Calculated properties

AM05 predicts that LaYAsSb (space group R3m) (remark: doubtful: it includes the strain energy of another functional's geometry) has a formation energy of -1.37 eV/atom.
LDA gives Ru3Pt5Al8 (space group Pm-3m) a formation energy of -0.91 eV/atom.
PBEsol gives Hf2TaRh3Zn6 (space group Cmm2) a formation energy of -0.34 eV/atom.
r²SCAN predicts that Zr4RuAlC2 (space group P-6m2) has a formation energy of -0.67 eV/atom.
vdW-DF3-opt2 gives La3Zn2 (space group I4/mmm) a formation energy of -0.26 eV/atom.
PBEsol gives trigonal BaSi2 (space group P-3m1) a formation energy of -0.42 eV/atom. Measurements on BaSi2 (Pnma) find a formation enthalpy of -36.6 kcal/mol, or -0.529 eV/atom (298 K).
PET-OMat-S (machine-learned potential) predicts that InGa4As4Sb (space group Cm) has a formation energy of -0.26 eV/atom.
PBEsol gives zircon-type scandium arsenate (space group I41/amd) a formation energy of -2.27 eV/atom.
PET-OMat-S (machine-learned potential) gives IrSiTe (space group P21/c) a formation energy of -0.50 eV/atom.
HSE06+D3(BJ) predicts that a sheet of Nb2WS4Se2 (space group Cm) (thickness 1 layer) (remark: doubtful: it includes the strain energy of another functional's geometry) has a formation energy of -0.89 eV/atom.
WC predicts that hafnium digermanide (space group Cmcm) (remark: doubtful: it includes the strain energy of another functional's geometry) has a formation energy of -0.55 eV/atom.
HSE06 gives Ca2MgAg3 (space group P-3m1) (remark: doubtful: it includes the strain energy of another functional's geometry) a formation energy of -0.22 eV/atom.